DFT (PBEsol) run on tetragonal intermetallic PtRhIn₂ (#123) finished: density of states N(E) averaged over approximately EF ± 0.2 eV = 0.391 states/eV per atom, modulus of rigidity (Hill average) = 51.55 GPa, Young's modulus E in the Hill approximation = 140.5 GPa, single-crystal elastic constant C11 = 225.8 GPa, single-crystal elastic constant C12 = 125.8 GPa, single-crystal elastic constant C13 = 154.0 GPa
hybrid DFT (HSE06) run on hexagonal intermetallic NiAl₂ (#189) finished: density of states N(E) averaged over approximately EF ± 0.2 eV = 0.292 states/eV per atom
DFT (r2SCAN) run on trigonal WNbS₂Se₂ (#156) finished: density of states N(E) averaged over approximately EF ± 0.2 eV = 0.468 states/eV per atom
hybrid DFT (HSE06) run on rhombohedral HfNb₂MoO₆ (hafnium niobium molybdenum oxide) (#146), lattice fixed to that of HfV₂MoO₆ (remark: doubtful: the cells may be in different spin or electronic states, so their differences needn't come from the stated change) finished: density of states N(E) averaged over approximately EF ± 0.2 eV = 0.217 states/eV per atom
WC run on tetragonal intermetallic Ni₂CuSn (#139), ε_biax = -1% in the (001) plane finished: density of states N(E) averaged over approximately EF ± 0.2 eV = 0.544 states/eV per atom, mean Fermi velocity ⟨vF⟩ = 5.264 10⁵ m/s
hybrid DFT (HSE06) run on hexagonal Hf₄N₂AsTe (#187), lattice fixed to that of Hf₄C₂AsTe finished: density of states N(E) averaged over approximately EF ± 0.2 eV = 0.358 states/eV per atom
TPSS run on orthorhombic intermetallic TaRhPdAg (#47) finished: density of states N(E) averaged over approximately EF ± 0.2 eV = 1.085 states/eV per atom, mean Fermi velocity ⟨vF⟩ = 2.722 10⁵ m/s
hybrid DFT (HSE06) run on CaAg2GeSi (I4mm) finished: density of states N(E) averaged over approximately EF ± 0.2 eV = 0.256 states/eV per atom